Calculated properties

stannite-type MgCu<sub>2</sub>SnSe<sub>4</sub>, Sb<sub>Sn</sub>, 1 in 4 by DFT-HSE06 => computed energy gap between occupied and unoccupied states 0.000 eV
ordered In<sub>0.75</sub>Al<sub>0.25</sub>As in No. 115, In<sub>As</sub><sup>×</sup> (next to 2 Al and 2 In), 32-atom cell by DFT-HSE06 => computed energy gap between occupied and unoccupied states 0.000 eV, total spin magnetic moment of the cell 0.000 Bohr magnetons, largest local spin magnetic moment μ<sub>spin</sub> 0.000 Bohr magnetons
GaAlSb2 in C222, neutral Sb-on-Ga antisite (site 1 of 2), 24-atom cell by DFT-PBEsol => computed energy gap between occupied and unoccupied states 0.000 eV
SrAu<sub>4</sub>Sn in No. 216, Au<sub>Sn</sub><sup>×</sup>, 24-atom cell by AM05 => computed energy gap between occupied and unoccupied states 0.000 eV
GeSi8C in Cm, As substituting for Ge, 1 in 4 by DFT (LDA) => computed energy gap between occupied and unoccupied states 0.000 eV
In4PAsSb2 in P-4m2, Sn substituting for Sb, 1 in 8 by DFT (LDA) => computed energy gap between occupied and unoccupied states 0.000 eV
Pb<sub>4</sub>SnS<sub>4</sub>Se in No. 12, Sn<sub>i</sub><sup>×</sup>, 30-atom cell by r2SCAN+rVV10 => computed energy gap between occupied and unoccupied states 0.060 eV
BaTiV2O8 in P-3m1, Br substituting for O (1-fold site), 1 in 24 by M08-SO => computed energy gap between occupied and unoccupied states 5.859 eV, total spin magnetic moment of the cell 1 Bohr magnetons, largest local spin magnetic moment μ<sub>spin</sub> 0.914 Bohr magnetons
stannite Cu<sub>2</sub>HgSnSe<sub>4</sub> in No. 121, Zr<sub>Cu</sub>, 1 in 8 by DFT-HSE06 => computed energy gap between occupied and unoccupied states 0.000 eV
Ba<sub>2</sub>SrCl<sub>6</sub> in No. 189, S<sub>Cl</sub> (12-fold site), 2.78% S by DD-r2SCANH => computed energy gap between occupied and unoccupied states 3.867 eV, total spin magnetic moment of the cell 1 Bohr magnetons, largest local spin magnetic moment μ<sub>spin</sub> 0.517 Bohr magnetons
LiMnO<sub>4</sub> in No. 63, Cr<sub>Mn</sub>, 25% Cr by DFT-PBEsol => computed energy gap between occupied and unoccupied states 0.000 eV
WMo<sub>3</sub>S<sub>6</sub>Te<sub>2</sub> in No. 187 by DFT-HSE06 => computed energy gap between occupied and unoccupied states 0.056 eV